Simulation summary

According to r²SCAN+rVV10, Li4PbS4 (I-42m) has a total magnetic moment per atom of 0.00 μB per atom.